Calculated properties

Task: estimate the HSE06@PBE result for the beryllium cadmium oxide Be3CdO4 (space group Pm) ((001) biaxial strain, ε_∥ = +3%, ε_⊥ = 0) (remark: doubtful: the step to a band edge, which was taken from another method's bands, may not hold here).
Answer: computed band gap 3.3 eV

Task: estimate the GW (G0W0@PBEsol) result for alpha-quartz silica.
Answer: computed band gap 8.9 eV
As measured, it has a band gap of 9.3 eV (quartz, single crystal, 298 K, indirect).

Q: What does PBE0@PBE give for Ge2COS (space group Cc) (+1.5% biaxial strain in the (001) plane, other dimensions held)?
A: The computed band gap is 3.0 eV.

Q: What does HSE06@PBE give for monoclinic InGaO3 (space group C2/m) (+1.6% biaxial strain parallel to (001))?
A: The computed band gap is 3.1 eV.
As measured, unstrained InGaO3 (β-Ga2O3 type, C2/m) has a band gap of 3.3 eV (approximate).